compound, space group, system, theory, remark, result
B2HgO6Ti, No. 148, (0001)-plane biaxial strain: -0.75%, PBE, -, theoretical band gap 2.03 eV
NbO4Y, No. 115, at 12 GPa, PBE, doubtful, mean electron effective mass 0.61 m_e
BiClHgZn, No. 156, -, PBE, -, density of states within about 0.2 eV of the Fermi level 0.241 states/eV per atom; mean Fermi velocity 4.135 10⁵ m/s
ordered K0.5Na0.5F, No. 166, under +6.75% shear between [11-20] and [0001], WC, -, theoretical smallest direct gap 6.135 eV